Simulation summary

Q: What does r2SCAN, for its lowest face give for trigonal Sc2CoCuSn2 (P3m1)?
A: The specific surface energy is 1.20 J m⁻² and the work function is 3.97 eV.

Q: What does r2SCAN, for its lowest face give for orthorhombic MoCoB (Pnma)?
A: The specific surface energy is 3.26 J m⁻² and the work function is 4.92 eV.

Task: estimate the r2SCAN, for its lowest face result for tetragonal Hf3Si2 (P4/mbm).
Answer: specific surface energy 2.11 J m⁻² and work function 3.85 eV

Q: What does r2SCAN, for its lowest face give for ScTa2C3 (Immm)?
A: The specific surface energy is 1.57 J m⁻² and the work function is 3.51 eV.

Q: What does r2SCAN, for its lowest face give for HfTa3Si2 (Fmm2)?
A: The specific surface energy is 2.54 J m⁻² and the work function is 3.92 eV.